Calculated properties

crystal & system & functional & remark & result \\
\hline
amorphous SiO2 with 4.1 OH per nm² & H2 adsorbed on a full inhibitor layer of butyltrihydroxysilane (bound by Si(nBu)(OH)3 + H* → SiC4H11O2* + H2O; 2.8 per nm²), 1.45 nm² cell & transition-state theory on rev-vdW-DF2//r2SCAN+rVV10 & r2SCAN+rVV10 missed its lab check on layers' densities and losses; one patch of a glass that a learned potential made; the slab has a lower form & log10 of the rate coefficient for molecular desorption in s⁻¹ at 150 °C 12.6; log10 of the rate coefficient for molecular desorption in s⁻¹ at 250 °C 12.6; log10 of the rate coefficient for molecular desorption in s⁻¹ at 350 °C 12.6; log10 of the rate coefficient for molecular desorption in s⁻¹ at 450 °C 12.6 \\
amorphous HfO2 with 6.7 OH per nm², carrying the product of Ru(tmm)(CO)3 → Ru(tmm)(CO)2* + CO & reaction Ru(tmm)(CO)2* + H2 → RuH(CO)2(tmm·H)* (and then RuC6H8O2 leaves to the gas), A = 1.19 nm², P = 10 Pa & transition-state theory on HSE06-D3(BJ)//r2SCAN+rVV10 & not checked against measurements; one patch of a glass that a learned potential made & log10[k(250 °C)/s⁻¹] for the adsorbed precursor state reacting 4.7 \\
TiN(100) (clean surface) & full inhibitor layer of CF3C2H4SH (bound by CF3C2H4SH → C3H4SF3* + ½ H2), 1.78 nm² slab cell, inhibitor loading 5.6 molecules/nm² & rev-vdW-DF2//r2SCAN+rVV10 & r2SCAN+rVV10 missed its lab check on layers' densities and losses; its electronic state is in doubt; the full layer is bonded otherwise than a lone molecule & layer-averaged reaction energy per molecule -1.18 eV \\
bare Co(0001) & reaction C2H5O* + H2 → EtOH + H* at a full inhibitor layer of ethanol (bound by EtOH → C2H5O* + ½ H2; 5.4 per nm²), 1.47 nm² cell & r2SCAN+rVV10 & - & qB(reacting O, TS) from Bader charge analysis -1.15 e \\
clean c-TaN(100), distorted & reaction SiMe2(NMe2)2 → SiMe2(NMe2)* + NMe2* (SiMe2(NMe2)2 = bis(dimethylamino)dimethylsilane), A = 1.54 nm², P = 10 Pa & transition-state theory on r2SCAN+rVV10 & this method missed its lab check on sticking probabilities; a structure isn't fully relaxed; the ideal slab's distortion is peculiar to this cell; the product can fall back, so it assumes a further step that takes 1 s & log10 of the site-normalized net reaction rate in s⁻¹ at 150 °C, with competing channels neglected 1.2; log10 of the site-normalized net reaction rate in s⁻¹ at 250 °C, with competing channels neglected 1.2; log10 of the site-normalized net reaction rate in s⁻¹ at 350 °C, with competing channels neglected 1.2; log10 of the site-normalized net reaction rate in s⁻¹ at 450 °C, with competing channels neglected 0.2 \\
clean copper (111) surface & reaction Mn(iPr-amd)2 → C16H33MnN4* + H* (by C-H scission; Mn(iPr-amd)2 = bis(N,N'-diisopropylacetamidinato)manganese), 1.48 nm² surface unit cell & r2SCAN+rVV10 & this method missed its lab check on barriers; crowded by its periodic images; the adsorbed molecule has a nearly broken bond & activation barrier relative to the adsorbed state 1.03 eV \\
non-crystalline RuO2 skin on Ru(0001) carrying 3.8 OH groups per nm² (native oxide of ruthenium, modelled) & reaction O-H* + Mo(NtBu)2(NMe2)2 → O-Mo(NtBu)(NHtBu)(NMe2)2* (Mo(NtBu)2(NMe2)2 = bis(tert-butylimido)bis(dimethylamido)molybdenum), 1.57 nm² surface unit cell & r2SCAN+rVV10 & a structure isn't fully relaxed; its electronic state is in doubt; one patch of a glass that a learned potential made & qB(reacting H, TS) from Bader charge analysis 0.55 e; qB(reacting Mo, TS) from Bader charge analysis 2.34 e; qB(reacting N, TS) from Bader charge analysis -1.16 e \\
Mo(110), with half a layer of O in threefold hollows (2×1) & reaction MoF6 → MoF5* + F*, 1.12 nm² cell & RPBE//r2SCAN+rVV10 & r2SCAN+rVV10 missed its lab check on barriers; from a constrained structure, not a true saddle; its electronic state is in doubt & energy of the transition state with respect to the separated reactants 0.24 eV \\
OH-terminated amorphous Al2O3 (7.2 OH nm⁻²) & reaction O-H* + MoO2(acac)2 → O-MoO2(acac)* + Hacac (MoO2(acac)2 = bis(acetylacetonato)dioxomolybdenum) at a full inhibitor layer of acetylacetone (enol) (bound by Hacac + OH* → C5H7O2* + H2O; 3.6 per nm²), less one molecule per cell,, A = 1.11 nm², P = 10 Pa & transition-state theory on optB88-vdW//r2SCAN+rVV10 & not checked against measurements; crowded by its periodic images; from a constrained structure, not a true saddle; one patch of a glass that a learned potential made; the inhibitors move aside, over an unknown barrier; the slab has a lower form; the top may be a constrained point on the way into the layer; with estimated vibrations & log10 of the site-normalized net reaction rate in s⁻¹ at 150 °C, with competing channels neglected -3.9; log10 of the site-normalized net reaction rate in s⁻¹ at 250 °C, with competing channels neglected -3.3; log10 of the site-normalized net reaction rate in s⁻¹ at 350 °C, with competing channels neglected -3.5 \\
bare Mo(110) versus amorphous HfO2 with 6.7 OH per nm² & initial uptake of tricarbonyl(cycloheptatriene)molybdenum with no inhibitor, precursor at 10 Pa & transition-state theory on rev-vdW-DF2//r2SCAN+rVV10 (no better than guessing on published processes) & this method missed its lab check on sticking probabilities; first steps on ideal surfaces, not a film's selectivity; one patch of a glass that a learned potential made; the limits are for a further step that takes 1 s or no time; this approach missed its lab check on selectivity; uptake on HfO2 may be too low; uptake on Mo(110) may be too high & lower bound on the base-10 logarithm of the uptake rate on Mo(110) relative to HfO2 at 250 °C 13.5; lower bound on the base-10 logarithm of the uptake rate on Mo(110) relative to HfO2 at 350 °C 12.4; orders of magnitude by which uptake on Mo(110) is faster than on HfO2 at 250 °C, upper limit 15.3; orders of magnitude by which uptake on Mo(110) is faster than on HfO2 at 350 °C, upper limit 13.9 \\
bare Ru(0001) & reaction Si(OH)(OtBu)3 → Si(OH)(OtBu)2* + OtBu* (Si(OH)(OtBu)3 = tris(tert-butoxy)(hydroxy)silane) at a full inhibitor layer of butanethiol (bound by BuSH → C4H9S* + ½ H2; 5.7 per nm²), 1.57 nm² cell, gas at 10 Pa & transition-state theory on rev-vdW-DF2//r2SCAN+rVV10 & not checked against measurements; a surface atom is drawn up, over an unknown barrier; from a constrained structure, not a true saddle; with estimated vibrations & log10[k(250 °C)/s⁻¹] for the adsorbed precursor state reacting -58.3 \\
W(110), with half a layer of O in threefold hollows (2×1) & tetrakis(dimethylamido)hafnium adsorbed on a full inhibitor layer of (dimethylamino)trimethylsilane (bound by SiMe3(NMe2) → SiC3H9* + C2H6N*; 1.2 per nm²), 1.70 nm² cell & r2SCAN+rVV10 & not checked against measurements & adsorption energy of the intact molecule, negative when bound -0.91 eV \\
model native oxide of W: a-WO3, 4.1 OH nm⁻² & reaction O-H* + MoO2Cl2 → O-MoO2Cl* + HCl at a full inhibitor layer of trimethoxy(propyl)silane (bound by Si(nPr)(OMe)3 + H* → SiC5H13O2* + CH4O; 2.0 per nm²), 1.46 nm² surface unit cell & rev-vdW-DF2//r2SCAN+rVV10 & not checked against measurements; a product has no bond to the surface, and might desorb; a surface atom is drawn up, over an unknown barrier; one patch of a glass that a learned potential made & ΔEr for forming the adsorbed products from the non-interacting reactants 0.31 eV \\
amorphous Si3N4, surface groups: 4.3 NH2/nm² + 4.3 NH/nm² & reaction [C8H17O3P]H* + HfCl4 → [C8H17O3P]HfCl3* + HCl at a full inhibitor layer of octylphosphonic acid (bound by OctPO3H2 + NH2* → PC8H18O3* + NH3; 4.3 per nm²), 1.16 nm² surface unit cell & r2SCAN+rVV10 & not checked against measurements; a chelated product may be lower; its edge-sharing tetrahedra may be unusually reactive; one patch of a glass that a learned potential made; the slab has a lower form & overall reaction energy, separated reactants to separated products 0.59 eV \\
hydroxylated w-ZnO(0001) with 5.6 bridging OH nm⁻² & reaction Mo(CO)6 → Mo(CO)5* + CO, 1.08 nm² surface unit cell & r2SCAN+rVV10 & the polar slab has an unscreened field & Mo–O separation at the saddle point for the bond that forms 2.70 Å; dTS(Mo–C) of the bond cleaved in the reaction 2.59 Å; lower bound on the saddle-point imaginary frequency 177 cm-1 \\
wurtzite-structure (B4) CoO(0001) with 5.7 bridging OH per nm², standing in for the native oxide of cobalt & reaction Mo(cht)(CO)3 → C10H7MoO3* + H* (by C-H scission, and then H2O leaves to the gas, taking the surface's OH with it; Mo(cht)(CO)3 = tricarbonyl(cycloheptatriene)molybdenum), 1.40 nm² surface unit cell & r2SCAN+rVV10 & - & H–O separation at the saddle point for the bond that forms 1.29 Å; C–Co separation at the saddle point for the bond that forms 2.17 Å; dTS(C–H) of the bond cleaved in the reaction 1.40 Å; lower bound on the saddle-point imaginary frequency 1242 cm-1; zero-point energy correction to the transition-state energy relative to the separated reactants -0.14 eV \\
Si0.5Ge0.5(100), with OH on each dimer's Si and H on its Ge, on alternate sides of the row & reaction O-H* + Hf(NMe2)4 → O-Hf(NMe2)3* + HNMe2 (Hf(NMe2)4 = tetrakis(dimethylamido)hafnium) at a full inhibitor layer of (dimethylamino)trimethylsilane (bound by SiMe3(NMe2) + H* → SiC3H9* + C2H7N; 3.3 per nm²), less one molecule per cell,, 1.22 nm² cell, gas at 10 Pa & transition-state theory on rev-vdW-DF2//r2SCAN+rVV10 & not checked against measurements; from a constrained structure, not a true saddle; one random arrangement of the alloy; with estimated vibrations & log10 of the site-normalized net reaction rate in s⁻¹ at 150 °C, with competing channels neglected -3.1; log10 of the site-normalized net reaction rate in s⁻¹ at 250 °C, with competing channels neglected -3.7; log10 of the site-normalized net reaction rate in s⁻¹ at 350 °C, with competing channels neglected -4.2 \\
Si(100)-(2×1), with one H on each dimer atom, carrying the product of Ru(dmbd)(CO)3 → Ru(dmbd)(CO)2* + CO & H2 adsorbed, A = 1.18 nm², P = 10 Pa & transition-state theory on HSE06-D3(BJ)//r2SCAN+rVV10 & not checked against measurements & log10(equilibrium coverage) of the molecularly adsorbed species at 250 °C, as a fraction of sites and with reactions neglected -7.3 \\